When the reaction N-Ti(NMe2)3* + N2H4 → N-Ti(NMe2)2(NHNH2)* + HNMe2 (co-reactant's ligand exchange; following N-H* + Ti(NMe2)4 → N-Ti(NMe2)3* + HNMe2; the grafted Ti is bonded to one NH of the surface) on β-Si₃N₄(0001) surface with 6.0 NH₂/nm² and 6.0 NH/nm² (periodic cell with a 1.50 nm² cross section) is calculated with transition-state theory on r2SCAN+rVV10 (remark: this method missed its lab check on barriers), the log10 of the rate of crossing the barrier in s⁻¹ (from the gas at 1 Torr, per free site, 100 °C) is -1.3, the log10 of the rate of crossing the barrier in s⁻¹ (from the gas at 1 Torr, per free site, 200 °C) is -0.6, the log10 of the rate of crossing the barrier in s⁻¹ (from the gas at 1 Torr, per free site, 300 °C) is -0.1, the log10 of the rate of crossing the barrier in s⁻¹ (from the gas at 1 Torr, per free site, 400 °C) is 0.2, the log10 of the rate constant of crossing the barrier in s⁻¹ (from the adsorbed state, 100 °C) is 1.4 and the log10 of the rate constant of crossing the barrier in s⁻¹ (from the adsorbed state, 200 °C) is 3.9.
We ran transition-state theory on r2SCAN+rVV10 on the reaction O-H* + SnI4 → O-SnI3* + HI (first ligand exchange) on α-cristobalite SiO₂(101) surface with 4.9 single silanol groups/nm² (periodic cell with a 1.63 nm² cross section) (remark: this method missed its lab check on barriers) and found that its log10 of the rate of crossing the barrier in s⁻¹ (from the gas at 1 Torr, per free site, 100 °C) is -6.8, its log10 of the rate of crossing the barrier in s⁻¹ (from the gas at 1 Torr, per free site, 200 °C) is -5.7, its log10 of the rate of crossing the barrier in s⁻¹ (from the gas at 1 Torr, per free site, 300 °C) is -4.9, its log10 of the rate of crossing the barrier in s⁻¹ (from the gas at 1 Torr, per free site, 400 °C) is -4.4, its log10 of the rate constant of crossing the barrier in s⁻¹ (from the adsorbed state, 100 °C) is -2.6 and its log10 of the rate constant of crossing the barrier in s⁻¹ (from the adsorbed state, 200 °C) is 0.3.
When the reaction Sb(CH3)3(g) → Sb(CH3)2* + CH3* (dissociative adsorption) at the two atoms of one dimer (bare Ge and bare Ge) on otherwise H-terminated Ge(001)-(2×1) (2.56 nm² slab cell) is calculated with transition-state theory on HSE06-D3(BJ)//r2SCAN+rVV10 with a ωB97M-V cluster correction (remark: r2SCAN+rVV10 missed its lab check on barriers; one fragment hasn't reached its own site), the log10 of the rate of crossing the barrier in s⁻¹ (from the gas at 1 Torr, per free site, 400 °C) is -1.1, the log10 of the rate of crossing the barrier in s⁻¹ (from the gas at 1 Torr, per free site, 500 °C) is -0.8, the log10 of the rate constant of crossing the barrier in s⁻¹ (from the adsorbed state, 300 °C) is -2.5, the log10 of the rate constant of crossing the barrier in s⁻¹ (from the adsorbed state, 400 °C) is -0.3 and the log10 of the rate constant of crossing the barrier in s⁻¹ (from the adsorbed state, 500 °C) is 1.4.
When the etch step (*Si)2(*SiI)SiI + MeOH(g) → (*Si)2(*SiI)Si(OCH3) + HI(g) (MeOH replacing I) on (2×1) Si(100) with one iodine atom chemisorbed on each atom of the surface dimers (periodic slab with a lateral area of 1.18 nm²) is calculated with transition-state theory on HSE06-D3(BJ)//r2SCAN+rVV10 (remark: r2SCAN+rVV10 missed its lab check on barriers; includes the strain of a crowded layer), the log10 of the rate of crossing the barrier in s⁻¹ (from the gas at 1 Torr, per free site, 25 °C) is -23.3, the log10 of the rate of crossing the barrier in s⁻¹ (from the gas at 1 Torr, per free site, 250 °C) is -13.2, the log10 of the rate of crossing the barrier in s⁻¹ (from the gas at 1 Torr, per free site, 600 °C) is -7.6, the log10 of the rate constant of crossing the barrier in s⁻¹ (from the adsorbed state, 25 °C) is -17.4, the log10 of the rate constant of crossing the barrier in s⁻¹ (from the adsorbed state, 250 °C) is -5.9 and the log10 of the rate constant of crossing the barrier in s⁻¹ (from the adsorbed state, 600 °C) is 0.2.
When the etch step *AsH + HF(g) → F (on 1 Ga) + *AsH-H (HF splitting its H-F bond; once the site has reacted with 1 HF) on clean In₀.₅Ga₀.₅As(110) surface (periodic slab with a lateral area of 1.46 nm²) is calculated with transition-state theory on rev-vdW-DF2//r2SCAN+rVV10 (remark: not checked against measurements; a lower path may exist; the alloy is an ordered stand-in), the log10 of the rate of crossing the barrier in s⁻¹ (from the gas at 1 Torr, per free site, 250 °C) is 0.1, the log10 of the rate of crossing the barrier in s⁻¹ (from the gas at 1 Torr, per free site, 600 °C) is 1.8, the log10 of the rate constant of crossing the barrier in s⁻¹ (from the adsorbed state, 25 °C) is -8.2, the log10 of the rate constant of crossing the barrier in s⁻¹ (from the adsorbed state, 250 °C) is 1.7 and the log10 of the rate constant of crossing the barrier in s⁻¹ (from the adsorbed state, 600 °C) is 7.0.
We ran transition-state theory on ωB97M-V//r2SCAN+rVV10 on the reaction O-In(acac)2* + H2O → O-In(OH)(acac)* + Hacac (co-reactant's ligand exchange; following O-H* + In(acac)3 → O-In(acac)2* + Hacac; the grafted In is bonded to one O and two OH of the surface) on hydroxylated β-Ga₂O₃(010) surface (5.8 terminal OH nm⁻², 5.8 bridging OH nm⁻²) (1.37 nm² slab cell) (remark: r2SCAN+rVV10 missed its lab check on barriers; a higher saddle may lie on the way; a lower path may exist; the barrier may be largely the molecule's release from another site; the reference surface relaxed to a lower form) and found that its log10 of the rate of crossing the barrier in s⁻¹ (from the gas at 1 Torr, per free site, 200 °C) is -6.9, its log10 of the rate of crossing the barrier in s⁻¹ (from the gas at 1 Torr, per free site, 300 °C) is -5.4, its log10 of the rate of crossing the barrier in s⁻¹ (from the gas at 1 Torr, per free site, 400 °C) is -4.3, its log10 of the rate constant of crossing the barrier in s⁻¹ (from the adsorbed state, 100 °C) is -9.1, its log10 of the rate constant of crossing the barrier in s⁻¹ (from the adsorbed state, 200 °C) is -4.5 and its log10 of the rate constant of crossing the barrier in s⁻¹ (from the adsorbed state, 300 °C) is -1.4.
We ran transition-state theory on r2SCAN+rVV10 on the etch step (*Ge)(*Si)(*SiF)GeF + HF(g) → (*Ge)(*Si)GeF2 + *SiHF (HF breaking the Ge-Si dimer bond) on F/Si₀.₅Ge₀.₅(100)-(2×1) at a coverage of one F on each dimer atom (initial Ge coordination: F 1.75, Si 2.40, Si 2.47, Ge 2.44 Å, 2.47 Å bond broken, cell area 1.22 nm²) (remark: this method missed its lab check on barriers; one random arrangement of the alloy) and found that its log10 of the rate of crossing the barrier in s⁻¹ (from the gas at 1 Torr, per free site, 25 °C) is -15.1, its log10 of the rate of crossing the barrier in s⁻¹ (from the gas at 1 Torr, per free site, 250 °C) is -7.3, its log10 of the rate of crossing the barrier in s⁻¹ (from the gas at 1 Torr, per free site, 600 °C) is -3.0, its log10 of the rate constant of crossing the barrier in s⁻¹ (from the adsorbed state, 25 °C) is -14.6, its log10 of the rate constant of crossing the barrier in s⁻¹ (from the adsorbed state, 250 °C) is -2.8 and its log10 of the rate constant of crossing the barrier in s⁻¹ (from the adsorbed state, 600 °C) is 3.5.
When the reaction O-H* + AsCl3 → O-AsCl2* + HCl (first ligand exchange) on hydroxylated α-Al2O3(0001), with 15.3 bridging OH per nm² (1.37 nm² cell) is calculated with transition-state theory on RPBE//r2SCAN+rVV10 (remark: r2SCAN+rVV10 missed its lab check on barriers), the log10 of the rate of crossing the barrier in s⁻¹ (from the gas at 1 Torr, per free site, 200 °C) is -9.0, the log10 of the rate of crossing the barrier in s⁻¹ (from the gas at 1 Torr, per free site, 300 °C) is -7.3 and the log10 of the rate of crossing the barrier in s⁻¹ (from the gas at 1 Torr, per free site, 400 °C) is -6.1.
When the reaction CH3(g) + H* → CH4(g) (abstraction by a radical) at a surface C atom on H-covered diamond(110) (1.07 nm² cell) is calculated with transition-state theory on rev-vdW-DF2//r2SCAN+rVV10 (remark: r2SCAN+rVV10 missed its lab check on barriers), the log10 of the rate of crossing the barrier in s⁻¹ (from the gas at 1 Torr, per free site, 700 °C) is 3.3, the log10 of the rate of crossing the barrier in s⁻¹ (from the gas at 1 Torr, per free site, 900 °C) is 3.5 and the log10 of the rate of crossing the barrier in s⁻¹ (from the gas at 1 Torr, per free site, 1100 °C) is 3.7.
When the reaction O-H* + InMe3 → O-InMe2* + CH4 (first ligand exchange) on a-HfO₂ at a surface coverage of 6.7 OH/nm² (periodic cell with a 1.19 nm² cross section) is calculated with transition-state theory on RPBE//r2SCAN+rVV10 (remark: r2SCAN+rVV10 missed its lab check on barriers; one patch of a glass that a learned potential made), the log10 of the rate of crossing the barrier in s⁻¹ (from the gas at 1 Torr, per free site, 400 °C) is -5.3.
We ran transition-state theory on HSE06-D3(BJ)//r2SCAN+rVV10 on the ligand transfer F* + SiHCl(CH3)2 → Cl* + SiHF(CH3)2, which hands Cl to a top Pb atom (originally bonded to 7 F) on (111) crystal plane of beta-phase PbF₂, as a surface (lateral cell area of 1.35 nm²) (remark: r2SCAN+rVV10 missed its lab check on barriers) and found that its log10 of the rate of crossing the barrier in s⁻¹ (from the gas at 1 Torr, per free site, 150 °C) is 1.0, its log10 of the rate of crossing the barrier in s⁻¹ (from the gas at 1 Torr, per free site, 250 °C) is 0.8, its log10 of the rate of crossing the barrier in s⁻¹ (from the gas at 1 Torr, per free site, 350 °C) is 0.8, its log10 of the rate constant of crossing the barrier in s⁻¹ (from the adsorbed state, 150 °C) is 7.0, its log10 of the rate constant of crossing the barrier in s⁻¹ (from the adsorbed state, 250 °C) is 7.8 and its log10 of the rate constant of crossing the barrier in s⁻¹ (from the adsorbed state, 350 °C) is 8.4.
We ran transition-state theory on r2SCAN+rVV10 on the ligand transfer F* + SiI4 → I* + SiFI3, which hands I to a top La atom (originally bonded to 9 F) on LaF₃(0001) (lateral cell area of 1.33 nm²) (remark: this method missed its lab check on barriers; other bonds change too) and found that its log10 of the rate of crossing the barrier in s⁻¹ (from the gas at 1 Torr, per free site, 150 °C) is 2.1, its log10 of the rate of crossing the barrier in s⁻¹ (from the gas at 1 Torr, per free site, 250 °C) is 1.8, its log10 of the rate of crossing the barrier in s⁻¹ (from the gas at 1 Torr, per free site, 350 °C) is 1.5, its log10 of the rate constant of crossing the barrier in s⁻¹ (from the adsorbed state, 150 °C) is 6.3, its log10 of the rate constant of crossing the barrier in s⁻¹ (from the adsorbed state, 250 °C) is 7.5 and its log10 of the rate constant of crossing the barrier in s⁻¹ (from the adsorbed state, 350 °C) is 8.3.
We ran transition-state theory on rev-vdW-DF2//r2SCAN+rVV10 on the reaction H2O → OH* + H* (dissociative adsorption) on clean Au(111) (1.16 nm² slab cell) (remark: r2SCAN+rVV10 missed its lab check on barriers) and found that its log10 of the rate of crossing the barrier in s⁻¹ (from the gas at 1 Torr, per free site, 100 °C) is -17.5, its log10 of the rate of crossing the barrier in s⁻¹ (from the gas at 1 Torr, per free site, 200 °C) is -13.3, its log10 of the rate of crossing the barrier in s⁻¹ (from the gas at 1 Torr, per free site, 300 °C) is -10.5, its log10 of the rate of crossing the barrier in s⁻¹ (from the gas at 1 Torr, per free site, 400 °C) is -8.6, its log10 of the rate constant of crossing the barrier in s⁻¹ (from the adsorbed state, 100 °C) is -11.0 and its log10 of the rate constant of crossing the barrier in s⁻¹ (from the adsorbed state, 200 °C) is -6.4.
We ran transition-state theory on RPBE//r2SCAN+rVV10 on the etch step O3(g) → O (on 1 S) + O2 (near the surface, with no covalent bond to it) (O3 breaking its O-O bond) on ML MoS₂ (lateral cell area of 1.40 nm²) (remark: not checked against measurements; a spin crossing wasn't calculated) and found that its log10 of the rate of crossing the barrier in s⁻¹ (from the gas at 1 Torr, per free site, 25 °C) is -11.5, its log10 of the rate of crossing the barrier in s⁻¹ (from the gas at 1 Torr, per free site, 250 °C) is -5.3 and its log10 of the rate of crossing the barrier in s⁻¹ (from the gas at 1 Torr, per free site, 600 °C) is -1.8.
When the reaction OH* + MeOH → OMe* + H2O (surface group's replacement) on hydroxylated anatase TiO2(001), with 4.7 terminal OH per nm² (1.28 nm² cell) is calculated with transition-state theory on RPBE//r2SCAN+rVV10 (remark: not checked against measurements), the log10 of the rate of crossing the barrier in s⁻¹ (from the gas at 1 Torr, per free site, 100 °C) is -7.2, the log10 of the rate of crossing the barrier in s⁻¹ (from the gas at 1 Torr, per free site, 200 °C) is -5.3, the log10 of the rate of crossing the barrier in s⁻¹ (from the gas at 1 Torr, per free site, 300 °C) is -4.1, the log10 of the rate of crossing the barrier in s⁻¹ (from the gas at 1 Torr, per free site, 400 °C) is -3.3, the log10 of the rate constant of crossing the barrier in s⁻¹ (from the adsorbed state, 100 °C) is 0.5 and the log10 of the rate constant of crossing the barrier in s⁻¹ (from the adsorbed state, 200 °C) is 3.1.
We ran transition-state theory on rev-vdW-DF2//r2SCAN+rVV10 on the reaction AsH3(g) → AsH2* + H* (dissociative adsorption; AsH2 goes to the Al atom and H to the As atom) at two bonded surface atoms (bare Al and bare As) on GaAs(110) clean surface (1.35 nm² slab cell) (remark: r2SCAN+rVV10 missed its lab check on barriers; a higher saddle may lie on the way) and found that its log10 of the rate of crossing the barrier in s⁻¹ (from the gas at 1 Torr, per free site, 400 °C) is 0.2, its log10 of the rate of crossing the barrier in s⁻¹ (from the gas at 1 Torr, per free site, 550 °C) is 0.7, its log10 of the rate of crossing the barrier in s⁻¹ (from the gas at 1 Torr, per free site, 700 °C) is 1.1, its log10 of the rate constant of crossing the barrier in s⁻¹ (from the adsorbed state, 400 °C) is 6.1, its log10 of the rate constant of crossing the barrier in s⁻¹ (from the adsorbed state, 550 °C) is 7.4 and its log10 of the rate constant of crossing the barrier in s⁻¹ (from the adsorbed state, 700 °C) is 8.2.
When the reaction SiH2Cl2(g) → SiH2Cl* + Cl* (dissociative adsorption; SiH2Cl goes to the Ga atom and Cl to the N atom) at two top atoms that face each other across a trough (bare Ga and bare N) on GaN(101̄0) clean surface (1.32 nm² slab cell) is calculated with transition-state theory on ωB97M-V//r2SCAN+rVV10 (remark: r2SCAN+rVV10 missed its lab check on barriers; a lower path may exist), the log10 of the rate of crossing the barrier in s⁻¹ (from the gas at 1 Torr, per free site, 700 °C) is -11.4, the log10 of the rate of crossing the barrier in s⁻¹ (from the gas at 1 Torr, per free site, 900 °C) is -9.1, the log10 of the rate of crossing the barrier in s⁻¹ (from the gas at 1 Torr, per free site, 1100 °C) is -7.5, the log10 of the rate constant of crossing the barrier in s⁻¹ (from the adsorbed state, 700 °C) is -4.2, the log10 of the rate constant of crossing the barrier in s⁻¹ (from the adsorbed state, 900 °C) is -1.4 and the log10 of the rate constant of crossing the barrier in s⁻¹ (from the adsorbed state, 1100 °C) is 0.6.
We ran transition-state theory on rev-vdW-DF2//r2SCAN+rVV10 on the ligand transfer Cl* + Hhfac → hfac* + HCl, which hands hfac to a top La atom (originally bonded to 8 Cl) on LaCl₃(101̄0) (lateral cell area of 1.96 nm²) (remark: r2SCAN+rVV10 missed its lab check on barriers; the products lie above the transition state) and found that its log10 of the rate of crossing the barrier in s⁻¹ (from the gas at 1 Torr, per free site, 150 °C) is 3.3, its log10 of the rate of crossing the barrier in s⁻¹ (from the gas at 1 Torr, per free site, 250 °C) is 2.7, its log10 of the rate of crossing the barrier in s⁻¹ (from the gas at 1 Torr, per free site, 350 °C) is 2.3, its log10 of the rate constant of crossing the barrier in s⁻¹ (from the adsorbed state, 150 °C) is 7.7, its log10 of the rate constant of crossing the barrier in s⁻¹ (from the adsorbed state, 250 °C) is 8.7 and its log10 of the rate constant of crossing the barrier in s⁻¹ (from the adsorbed state, 350 °C) is 9.4.
When the reaction CCl4(g) → CCl3* + Cl* (dissociative adsorption; CCl3 goes to the As atom and Cl to the Ga atom) at a threefold atom at the trench's edge and the dimer atom that it bears (bare Ga and bare As) on clean GaAs(001) beta2(2x4) (2.55 nm² slab cell) is calculated with transition-state theory on rev-vdW-DF2//r2SCAN+rVV10 (remark: r2SCAN+rVV10 missed its lab check on barriers; a carrier lies partly on the slab's underside; a spin crossing wasn't calculated; a structure isn't fully relaxed; its electronic state is in doubt; the path was followed in a higher electronic state), the log10 of the rate of crossing the barrier in s⁻¹ (from the gas at 1 Torr, per free site, 400 °C) is 2.5, the log10 of the rate of crossing the barrier in s⁻¹ (from the gas at 1 Torr, per free site, 550 °C) is 2.5, the log10 of the rate of crossing the barrier in s⁻¹ (from the gas at 1 Torr, per free site, 700 °C) is 2.6, the log10 of the rate constant of crossing the barrier in s⁻¹ (from the adsorbed state, 400 °C) is 10.0, the log10 of the rate constant of crossing the barrier in s⁻¹ (from the adsorbed state, 550 °C) is 10.4 and the log10 of the rate constant of crossing the barrier in s⁻¹ (from the adsorbed state, 700 °C) is 10.8.
When the etch step CF4(g) → CF3 (on 1 P) + F (on 1 In) (CF4 breaking its C-F bond) on bare InP(110) (1.47 nm² cell) is calculated with transition-state theory on HSE06-D3(BJ)//r2SCAN+rVV10 (remark: not checked against measurements), the log10 of the rate of crossing the barrier in s⁻¹ (from the gas at 1 Torr, per free site, 25 °C) is -42.0, the log10 of the rate of crossing the barrier in s⁻¹ (from the gas at 1 Torr, per free site, 250 °C) is -22.7, the log10 of the rate of crossing the barrier in s⁻¹ (from the gas at 1 Torr, per free site, 600 °C) is -12.2, the log10 of the rate constant of crossing the barrier in s⁻¹ (from the adsorbed state, 25 °C) is -34.7 and the log10 of the rate constant of crossing the barrier in s⁻¹ (from the adsorbed state, 250 °C) is -14.5.
When the etch step CH2F2(g) → CH2F (on 1 O and 1 Zr) + F (on 2 Zr), with the surface's Zr-O parted (CH2F2 breaking its C-F bond) on clean m-ZrO₂(001) (lateral cell area of 1.07 nm²) is calculated with transition-state theory on rev-vdW-DF2//r2SCAN+rVV10 (remark: not checked against measurements; the surface is metastable, as it has a lower form), the log10 of the rate of crossing the barrier in s⁻¹ (from the gas at 1 Torr, per free site, 25 °C) is -6.6, the log10 of the rate of crossing the barrier in s⁻¹ (from the gas at 1 Torr, per free site, 250 °C) is -3.2, the log10 of the rate of crossing the barrier in s⁻¹ (from the gas at 1 Torr, per free site, 600 °C) is -1.1, the log10 of the rate constant of crossing the barrier in s⁻¹ (from the adsorbed state, 25 °C) is -4.5, the log10 of the rate constant of crossing the barrier in s⁻¹ (from the adsorbed state, 250 °C) is 2.8 and the log10 of the rate constant of crossing the barrier in s⁻¹ (from the adsorbed state, 600 °C) is 6.7.
We ran transition-state theory on r2SCAN+rVV10 on the etch step SOCl2(g) → 2 Cl (each on 1 W) + SO (on 1 O) (SOCl2 breaking its S-Cl bond) on bare monoclinic WO3(001) (1.08 nm² cell) (remark: not checked against measurements) and found that its log10 of the rate of crossing the barrier in s⁻¹ (from the gas at 1 Torr, per free site, 25 °C) is 0.6, its log10 of the rate of crossing the barrier in s⁻¹ (from the gas at 1 Torr, per free site, 250 °C) is 0.3, its log10 of the rate of crossing the barrier in s⁻¹ (from the gas at 1 Torr, per free site, 600 °C) is 0.4, its log10 of the rate constant of crossing the barrier in s⁻¹ (from the adsorbed state, 25 °C) is 2.2, its log10 of the rate constant of crossing the barrier in s⁻¹ (from the adsorbed state, 250 °C) is 6.3 and its log10 of the rate constant of crossing the barrier in s⁻¹ (from the adsorbed state, 600 °C) is 8.5.
We ran transition-state theory on RPBE//r2SCAN+rVV10 on the reaction Ge2H6(g) + Cl* → GeH3* + GeH3Cl(g) (exchange with a surface group; the two bonds swap partners) at a surface Sn atom next to Ge on Cl-passivated Ge(001)-(2×1) (2.56 nm² slab cell) (remark: not checked against measurements; other bonds change too; this method's largest rise lies between other states) and found that its log10 of the rate of crossing the barrier in s⁻¹ (from the gas at 1 Torr, per free site, 300 °C) is -14.1, its log10 of the rate of crossing the barrier in s⁻¹ (from the gas at 1 Torr, per free site, 400 °C) is -11.6 and its log10 of the rate of crossing the barrier in s⁻¹ (from the gas at 1 Torr, per free site, 500 °C) is -9.7.
We ran transition-state theory on RPBE//r2SCAN+rVV10 on the reaction CH3(g) + H* → CH4(g) (abstraction by a radical) at a surface N atom on AlN(0001̄) covered with H (H on 75% of the outermost-layer atoms, 1.00 nm² cell) (remark: r2SCAN+rVV10 missed its lab check on barriers) and found that its log10 of the rate of crossing the barrier in s⁻¹ (from the gas at 1 Torr, per free site, 1100 °C) is 2.7, its log10 of the rate of crossing the barrier in s⁻¹ (from the gas at 1 Torr, per free site, 1350 °C) is 3.1 and its log10 of the rate of crossing the barrier in s⁻¹ (from the gas at 1 Torr, per free site, 1600 °C) is 3.4.
We ran transition-state theory on RPBE//r2SCAN+rVV10 on the ligand transfer Cl* + Hhfac → hfac* + HCl, which hands hfac to the added Co atom (originally bonded to 4 Cl) on CoCl₂(101̄4) + 1 CoCl₂ unit (lateral cell area of 1.49 nm²) (remark: r2SCAN+rVV10 missed its lab check on barriers; a higher saddle may lie on the way) and found that its log10 of the rate of crossing the barrier in s⁻¹ (from the gas at 1 Torr, per free site, 150 °C) is -6.0, its log10 of the rate of crossing the barrier in s⁻¹ (from the gas at 1 Torr, per free site, 250 °C) is -5.0 and its log10 of the rate of crossing the barrier in s⁻¹ (from the gas at 1 Torr, per free site, 350 °C) is -4.3.
When the reaction S-H* + TiCl4 → S-TiCl3* + HCl (first ligand exchange) on zinc-blende-structure ZnS(110) with one H₂S on each top Zn, two intact for every one split into SH and H (1.22 nm² slab cell) is calculated with transition-state theory on RPBE//r2SCAN+rVV10 (remark: r2SCAN+rVV10 missed its lab check on barriers; the reference surface relaxed to a lower form), the log10 of the rate of crossing the barrier in s⁻¹ (from the gas at 1 Torr, per free site, 100 °C) is -15.3, the log10 of the rate of crossing the barrier in s⁻¹ (from the gas at 1 Torr, per free site, 200 °C) is -12.0, the log10 of the rate of crossing the barrier in s⁻¹ (from the gas at 1 Torr, per free site, 300 °C) is -9.7 and the log10 of the rate of crossing the barrier in s⁻¹ (from the gas at 1 Torr, per free site, 400 °C) is -8.1.
We ran transition-state theory on RPBE//r2SCAN+rVV10 on the ligand transfer F* + SOCl2 → Cl* + SOFCl, which hands Cl to a top Al atom (originally bonded to 5 F) on five-coordinate site of α-AlF₃(011̄2) (lateral cell area of 1.92 nm²) (remark: r2SCAN+rVV10 missed its lab check on barriers; a higher saddle may lie on the way; a lower path may exist; the barrier may be largely the molecule's release from another site) and found that its log10 of the rate of crossing the barrier in s⁻¹ (from the gas at 1 Torr, per free site, 250 °C) is -10.1, its log10 of the rate of crossing the barrier in s⁻¹ (from the gas at 1 Torr, per free site, 350 °C) is -8.3, its log10 of the rate constant of crossing the barrier in s⁻¹ (from the adsorbed state, 150 °C) is -3.6, its log10 of the rate constant of crossing the barrier in s⁻¹ (from the adsorbed state, 250 °C) is -0.4 and its log10 of the rate constant of crossing the barrier in s⁻¹ (from the adsorbed state, 350 °C) is 1.8.
We ran transition-state theory on r2SCAN+rVV10 on the reaction O-GaEt2* + H2O → O-GaEt(OH)* + C2H6 (co-reactant's ligand exchange; following O-H* + GaEt3 → O-GaEt2* + C2H6; the grafted Ga is bonded to one O and one OH of the surface) on hydroxylated bixbyite In₂O₃(111) with 3.4×10¹⁴ cm⁻² bridging OH groups (1.78 nm² slab cell) (remark: this method missed its lab check on barriers; a higher saddle may lie on the way; the barrier may be largely the molecule's release from another site) and found that its log10 of the rate of crossing the barrier in s⁻¹ (from the gas at 1 Torr, per free site, 300 °C) is 0.9, its log10 of the rate of crossing the barrier in s⁻¹ (from the gas at 1 Torr, per free site, 400 °C) is 1.0, its log10 of the rate constant of crossing the barrier in s⁻¹ (from the adsorbed state, 100 °C) is -2.8, its log10 of the rate constant of crossing the barrier in s⁻¹ (from the adsorbed state, 200 °C) is 0.5, its log10 of the rate constant of crossing the barrier in s⁻¹ (from the adsorbed state, 300 °C) is 2.7 and its log10 of the rate constant of crossing the barrier in s⁻¹ (from the adsorbed state, 400 °C) is 4.3.
When the etch step NF3(g) → F (on 2 Zn) + NF2 (on 1 O) (NF3 breaking its N-F bond) on unpassivated surface of amorphous InGaZnO₄ (periodic slab with a lateral area of 1.16 nm²) is calculated with transition-state theory on HSE06-D3(BJ)//r2SCAN+rVV10 (remark: not checked against measurements; one patch of a glass that a learned potential made), the log10 of the rate of crossing the barrier in s⁻¹ (from the gas at 1 Torr, per free site, 25 °C) is -2.7, the log10 of the rate of crossing the barrier in s⁻¹ (from the gas at 1 Torr, per free site, 250 °C) is -0.7, the log10 of the rate of crossing the barrier in s⁻¹ (from the gas at 1 Torr, per free site, 600 °C) is 0.5, the log10 of the rate constant of crossing the barrier in s⁻¹ (from the adsorbed state, 25 °C) is 2.9, the log10 of the rate constant of crossing the barrier in s⁻¹ (from the adsorbed state, 250 °C) is 7.0 and the log10 of the rate constant of crossing the barrier in s⁻¹ (from the adsorbed state, 600 °C) is 9.2.
We ran transition-state theory on rev-vdW-DF2//r2SCAN+rVV10 on the reaction NH3 → NH2* + H* (dissociative adsorption) on clean Cu(110) (1.08 nm² slab cell) (remark: r2SCAN+rVV10 missed its lab check on barriers) and found that its log10 of the rate of crossing the barrier in s⁻¹ (from the gas at 1 Torr, per free site, 200 °C) is -2.7, its log10 of the rate of crossing the barrier in s⁻¹ (from the gas at 1 Torr, per free site, 300 °C) is -1.7, its log10 of the rate of crossing the barrier in s⁻¹ (from the gas at 1 Torr, per free site, 400 °C) is -1.0, its log10 of the rate constant of crossing the barrier in s⁻¹ (from the adsorbed state, 100 °C) is -5.0, its log10 of the rate constant of crossing the barrier in s⁻¹ (from the adsorbed state, 200 °C) is -1.5 and its log10 of the rate constant of crossing the barrier in s⁻¹ (from the adsorbed state, 300 °C) is 0.9.